According to r²SCAN, Mg3Ir2RhAl3 (P-62m) has a ρph(300 K) in the ab plane of 12.73 μΩ·cm, a ρph(300 K) along c of 33.64 μΩ·cm, an electron-phonon coupling constant λ of 0.404 and an electron mean free path at 300 K of 8.529 nm.
At the r²SCAN level, VMoN (P31m) (at the lattice parameters of TiMoN) (remark: doubtful) shows a ρph(300 K) in the ab plane of 111.8 μΩ·cm, a ρph(300 K) along c of 78.38 μΩ·cm, an electron-phonon coupling constant λ of 1.052 and an electron mean free path at 300 K of 1.351 nm.
At the r²SCAN level, Ti2WC2Si (P-6m2) shows a ρph(300 K) in the ab plane of 44.75 μΩ·cm, a ρph(300 K) along c of 49.56 μΩ·cm, an electron-phonon coupling constant λ of 0.821 and an electron mean free path at 300 K of 4.564 nm.
According to r²SCAN, Nb2W2VC5 (P3m1) has a ρph(300 K) in the ab plane of 58.19 μΩ·cm, a ρph(300 K) along c of 239.9 μΩ·cm, an electron-phonon coupling constant λ of 1.332 and an electron mean free path at 300 K of 2.066 nm.
At the r²SCAN level, Hf3ZrB2S2 (P3m1) shows a ρph(300 K) in the ab plane of 17.36 μΩ·cm, a ρph(300 K) along c of 165.5 μΩ·cm, an electron-phonon coupling constant λ of 0.358 and an electron mean free path at 300 K of 6.550 nm.
According to GGA-PBEsol, TiNbAlC (P-3m1) has a ρph(300 K) in the ab plane of 13.94 μΩ·cm, a ρph(300 K) along c of 131.5 μΩ·cm, an electron-phonon coupling constant λ of 0.185 and an electron mean free path at 300 K of 12.58 nm. As measured, TiNbAlC (P63/mmc) has a resistivity of 78 μΩ cm (300 K).
At the r²SCAN level, PtCuAg2 (P4mm) shows a ρph(300 K) in the ab plane of 3.475 μΩ·cm, a ρph(300 K) along c of 3.965 μΩ·cm, an electron-phonon coupling constant λ of 0.167 and an electron mean free path at 300 K of 28.99 nm.
At the r²SCAN level, Ba2Zn2SiAl (P-6m2) shows a ρph(300 K) in the ab plane of 42.29 μΩ·cm, a ρph(300 K) along c of 974.5 μΩ·cm, an electron-phonon coupling constant λ of 0.497 and an electron mean free path at 300 K of 4.233 nm.